Simulation summary

Formula	System	Functional	Remark	Result
aqueous cleavage of the Si-O bond of Si(OH)2-O in the ring Si(OH)2O(Si(OH)2O)2 (a cluster model of strained SiO2) by HF2⁻	3 further explicit waters, etchant at 1 mol/L, associative path	LC-ωPBE-D3(BJ)/SMD//B3LYP-D4	this method missed its lab check	ΔG of the adduct intermediate with respect to the separate reactants at 25 °C 18.1 kJ/mol
oxidation of the Si–Sn bond in the SiGeSn cluster model SiH2(OH)-SnH3 by HO2⁻ in water	3 further explicit waters, etchant at 1 mol/L, multistep oxidation	ωB97M-V/SMD//B3LYP-D4	this method missed its lab check	ΔG of the adduct intermediate with respect to the separate reactants at 25 °C -14.5 kJ/mol; free energy of the second transition state (formation of the Sn-O bond, cleavage of the Si-Sn and O-O bonds and hydrogen transfer) with respect to the isolated reactants at 25 °C 8.0 kJ/mol